Compound; Symmetry; System; Functional; Result; experiment
CuPtF6; R-3, #148; -; r2SCAN+SOC; net magnetization 0.1 μB per atom; -
cubic zinc sulphide; -; +2.25% shear strain between [110] and [001]; AK13; "mean high-frequency relative permittivity 4.801; static refractive index n(0) averaged over directions 2.191"; "unstrained ZnS (cubic, F-43m): refractive index = 2.3 (at 1060 nm, 298 K); unstrained ZnS (zincblende, F-43m): electronic permittivity = 5"
In2Al4P3Sb3; P3m1, #156; -; r2SCAN; "volumetric mass density 4.146 g cm⁻³; average nearest-neighbor distance ⟨dNN⟩ 2.486 Å; cell length a 4.223 Å; lattice parameter c 20.63 Å; average nearest-neighbor distance at the 4-coordinate Al site 2.558 Å"; -
Pt3Ni2Cu; P4/mmm, #123; -; r2SCAN; "near-Fermi-level density of states (DOS, window half-width ≈ 0.2 eV) 0.839 states/eV per atom; spin polarization around the Fermi energy -58.22 %; maximum local spin moment 1.007 μB"; -